crystal, case, method, remark, "core-level Hf 4f7/2 binding energy (from the vacuum level of the adsorbate-free surface, calibrated to one measured line) [eV]"
surface-hydroxylated m-HfO₂(1̄11) (2.3 OH_t and 2.3 OH_br per nm²), "Hf atom (in ClHHfO; bonded to O and Cl, and to 2 O of the surface) of the adsorbed product of the step (O)2HfCl2* + H2O → (O)2HfCl(OH)* + HCl (earlier: HfCl4 binds at O-H and loses Cl as HCl, then the grafted group loses Cl as HCl to another O-H), coverage 0.76 per nm²", r²SCAN ΔSCF on r²SCAN+rVV10 geometries, "its lab check passed, but had no case like this; its calibration, in a metal, may not carry over; the product may have lower forms; less sure for a transition metal in a compound", 21.76